Simulation summary

| Formula | Symmetry | Case | Method | Remark | Result |
|---|---|---|---|---|---|
| LiTlS | P4/nmm | Li$_{i}$ | HSE | - | transition level above valence band (+1/0) 1.51 eV; transition level below conduction band (+1/0) 0.00 eV |
| Zn2WO4 | C2/c | Dy on Zn's site | r2SCAN with HSE06 band edges | further charges may be stable; 4f levels left out | transition level above valence band (+1/-1) 1.19 eV; transition level below conduction band (+1/-1) 0.68 eV; transition level above valence band (-1/-3) 1.33 eV; transition level below conduction band (-1/-3) 0.54 eV |
| Zn2AlO2N | Cmc21 | Tm on Zn's site | r2SCAN with HSE06 band edges | 4f levels left out | transition level above valence band (+1/0) 3.26 eV; transition level below conduction band (+1/0) 0.05 eV |
| Zn$_2$Si$_2$SbAs$_3$ | C2 | V$_{Sb}$ | r2SCAN with HSE06 band edges | further charges may be stable | transition level above valence band (0/-1) 0.37 eV; transition level below conduction band (0/-1) 1.01 eV |
| K$_2$Au$_2$SnS$_4$ | P$\bar{1}$ | Sb$_{Sn}$ | HSE | - | transition level above valence band (+1/0) 1.67 eV; transition level below conduction band (+1/0) 0.99 eV; transition level above valence band (0/-1) 1.86 eV; transition level below conduction band (0/-1) 0.81 eV |
| Zn$_2$TeSe | I$\bar{4}$2d | N$_{Se}$ | HSE | - | transition level above valence band (0/-1) 0.06 eV; transition level below conduction band (0/-1) 2.23 eV |
| beta-LiAsSe$_2$ | - | V$_{Li}$ | r2SCAN with HSE06 band edges | further charges may be stable | transition level above valence band (0/-1) 0.36 eV; transition level below conduction band (0/-1) 0.93 eV |
| Na2Ca3Si6O16 | P-1 | interstitial Si | HSE | - | transition level above valence band (+4/+2) 2.80 eV; transition level below conduction band (+4/+2) 3.29 eV; transition level above valence band (-1/-2) 5.33 eV; transition level below conduction band (-1/-2) 0.76 eV |
| BeAs$_2$ | C2/c | H$_{i}$ | HSE | further charges may be stable | transition level above valence band (+1/-1) 0.74 eV; transition level below conduction band (+1/-1) 0.27 eV |
| CaAgScS$_3$ | P2$_1$/m | Fe$_{Sc}$ | r2SCAN with HSE06 band edges | - | transition level above valence band (0/-1) 0.55 eV; transition level below conduction band (0/-1) 1.01 eV; transition level above valence band (-1/-2) 1.50 eV; transition level below conduction band (-1/-2) 0.06 eV |
| 6H-zinc sulphide | P6$_3$mc | S$_{Zn}$, 2a site at (0, 0, 0) | DD-RSH-CAM | - | transition level above valence band (+2/+1) 0.86 eV; transition level below conduction band (+2/+1) 3.25 eV; transition level above valence band (+1/0) 1.10 eV; transition level below conduction band (+1/0) 3.01 eV; transition level above valence band (0/-1) 2.61 eV; transition level below conduction band (0/-1) 1.50 eV |
| C20H14N2O8 | P-1 | H vacancy, site 2i at 0.38 0.3 0.01 | HSE | further charges may be stable | transition level above valence band (0/-1) 0.83 eV; transition level below conduction band (0/-1) 1.46 eV |
| Sr2ScTaO6 | P21/c | Ti on Ta's site | r2SCAN with HSE06 band edges | further charges may be stable | transition level above valence band (0/-1) 0.98 eV; transition level below conduction band (0/-1) 4.12 eV; transition level above valence band (-1/-2) 4.94 eV; transition level below conduction band (-1/-2) 0.15 eV |
| 4H-silicon carbide | P6$_3$mc | Ar$_{i}$ | HSE | - | transition level above valence band (+2/+1) 1.43 eV; transition level below conduction band (+2/+1) 1.72 eV; transition level above valence band (+1/0) 1.65 eV; transition level below conduction band (+1/0) 1.49 eV |
| Mg$_2$NF | I4$_1$/amd | O$_{F}$ | r2SCAN with HSE06 band edges | further charges may be stable | transition level above valence band (0/-1) 1.04 eV; transition level below conduction band (0/-1) 2.56 eV |
| As2O5 | P212121 | O vacancy, site 4a at 0.1 0.32 0.54 | HSE | - | transition level above valence band (-1/-2) 3.44 eV; transition level below conduction band (-1/-2) 0.33 eV |
| In$_4$As$_3$P | Pmm2 | C$_{As}$, Wyckoff position 2g (0, 0.25, 0.75) | HSE | - | transition level above valence band (0/-1) 0.02 eV; transition level below conduction band (0/-1) 0.62 eV |
| WMoSe2S2 | P-6m2 | W vacancy | r2SCAN+rVV10 with HSE06 band edges | further charges may be stable | transition level above valence band (-1/-2) 0.60 eV; transition level below conduction band (-1/-2) 0.66 eV |
| TmAcWO$_6$ | P312 | Zr$_{Ac}$ | HSE | further charges may be stable; 4f levels left out | transition level above valence band (+1/0) 3.98 eV; transition level below conduction band (+1/0) 0.70 eV |
| Sr$_2$MgSb$_2$ | Cmc2$_1$ | La$_{Sr}$, 4a site at (0, 0.03, 0) | DD-RSH-CAM | - | transition level above valence band (+1/0) 1.46 eV; transition level below conduction band (+1/0) 0.02 eV |
| Au$_3$SbS$_3$ | R3c | Cl$_{S}$ | r2SCAN with HSE06 band edges | - | transition level above valence band (+1/0) 1.26 eV; transition level below conduction band (+1/0) 0.75 eV; transition level above valence band (0/-1) 1.72 eV; transition level below conduction band (0/-1) 0.29 eV |
| Cs3Bi2Br9 | P-3m1 | interstitial Br | r2SCAN+rVV10 with HSE06 band edges | - | transition level above valence band (0/-1) 1.29 eV; transition level below conduction band (0/-1) 1.84 eV |
| iron disilicide (FeSi$_2$) | Cmce | P$_{Si}$, Wyckoff position 16g (0.13, 0.23, 0.45) | r2SCAN with HSE06 band edges | further charges may be stable | transition level above valence band (+1/0) 1.46 eV; transition level below conduction band (+1/0) 0.14 eV |
| HgBeTe2 | I-42d | Hg on Te's site | r2SCAN+rVV10 with HSE06 band edges | further charges may be stable | transition level above valence band (+2/0) 0.67 eV; transition level below conduction band (+2/0) 1.23 eV; transition level above valence band (0/-2) 1.32 eV; transition level below conduction band (0/-2) 0.59 eV |
| strontium trisulfide (SrS$_3$) | P$\bar{4}$2$_1$m | Cl$_{S}$, 4e (0.18, 0.68, 0.47) | r2SCAN with HSE06 band edges | - | transition level above valence band (0/-1) 1.32 eV; transition level below conduction band (0/-1) 1.27 eV |
| CdGaSbS | R3m | V$_{Cd}$ | DD-RSH-CAM | - | transition level above valence band (0/-1) 0.03 eV; transition level below conduction band (0/-1) 0.99 eV; transition level above valence band (-1/-2) 0.12 eV; transition level below conduction band (-1/-2) 0.89 eV |
| BaCa(CO3)2 | P321 | K on Ba's site | r2SCAN with HSE06 band edges | further charges may be stable | transition level above valence band (0/-1) 1.57 eV; transition level below conduction band (0/-1) 4.53 eV |
| Mg4Te3S | Pmn21 | Li on Mg's site, site 4b at 0.23 0.68 0.0 | r2SCAN+rVV10 with HSE06 band edges | further charges may be stable | transition level above valence band (0/-1) 0.93 eV; transition level below conduction band (0/-1) 2.41 eV |
| BiMgVO$_5$ | P2$_1$/c | Vac$_{O}$, 4e (0.24, 0.03, 0.98) | HSE | further charges may be stable | transition level above valence band (+2/0) 2.72 eV; transition level below conduction band (+2/0) 1.67 eV |
| petedunnite (CaZnSi2O6) | C2/c | O vacancy, site 8f at 0.14 0.25 0.68 | DD-RSH-CAM | further charges may be stable | transition level above valence band (+2/0) 5.20 eV; transition level below conduction band (+2/0) 3.13 eV |
| Cu$_2$Al$_2$Te$_3$S | C2 | Co$_{Cu}$ | HSE | - | transition level above valence band (+1/0) 0.54 eV; transition level below conduction band (+1/0) 1.52 eV |
| Ag$_3$BiO$_3$ | I4$_1$ | Bi$_{i}$ | HSE | further charges may be stable | transition level above valence band (+3/+1) 1.19 eV; transition level below conduction band (+3/+1) 1.43 eV; transition level above valence band (+1/0) 1.58 eV; transition level below conduction band (+1/0) 1.04 eV; transition level above valence band (0/-1) 1.60 eV; transition level below conduction band (0/-1) 1.02 eV |